La₂Co₅B₄ in Fmmm, No. 69, Rh atom occupying a Co lattice site (site 2 of 3), 1/15 substitution
functional: TM
remark: doubtful: it includes the strain energy of another functional's geometry
substitution energy: -0.4 eV